Computed values

crystal; space group; functional; V/N [Å³ per atom]
orthorhombic AgZn3ScSe5; No. 20; r2SCAN+rVV10; 24.2
hexagonal V3SiC2; No. 194; r2SCAN; 10.4
orthorhombic Cs4Mn3(AsF6)F9; No. 63; r2SCAN+U; 19.1
In4WO5; P21; r2SCAN; 16.8
orthorhombic GeRu2O7; No. 20; r2SCAN+rVV10; 10.1
tetragonal TiVMn4Al2; No. 123; r2SCAN; 14.0
rhombohedral AuIn2GaO5; No. 160; r2SCAN; 12.9
tetragonal MnPdZn; No. 123; r2SCAN; 14.3